Calculated properties

- HfNiSi in Pnma: DFT (r2SCAN) average energy of a set of vacancies 2.50 eV